First-principles data

gaseous PdH, name: palladium monohydride / ωB97X-D3(BJ) / Pd–H interatomic distance: 1.546 angstrom